| Formula | Space group | Functional | Remark | Heat of formation [eV atom⁻¹] |
|---|---|---|---|---|
| orthorhombic Pb2ZrTiO6 | Pmm2 | GGA-PBE | - | -2.40 |
| monoclinic Sb4S3Te3 | C2/m | LDA | doubtful: it includes the strain energy of another functional's geometry | -0.17 |